With binary-encounter-Bethe (BEB) theory on G0W0 levels//ωB97X-D3(BJ), we obtain for gaseous BCl(NH3) (name: amminechloroboron) (remark: not checked against measurements) a total electron impact ionisation cross-section at 8 eV of 0.235 Å², a total electron impact ionisation cross-section at 10 eV of 0.881 Å², a total electron impact ionisation cross-section at 12 eV of 1.47 Å², a total electron impact ionisation cross-section at 15 eV of 2.78 Å², a total electron impact ionisation cross-section at 20 eV of 4.70 Å² and a total electron impact ionisation cross-section at 30 eV of 7.39 Å².